Computed values

one NH3 molecule on free-standing monolayer h-BN with a ten-atom hole (two fused rings) whose 8 rim atoms each carry one H, at the permeation transition state, relaxed defect with two inequivalent sides, one labeled upper
functional: r2SCAN+rVV10
remark: a lower path may be missing
longest N-H bond length in the molecule: 1.018 Å
hole enlargement (displacement away from the guest in the sheet plane, averaged over the nearest atoms): 0.06 angstrom
largest sheet-atom displacement: 1.06 angstrom
ΔE_def of the membrane: 0.14 eV
net magnetic moment: 0.00 μB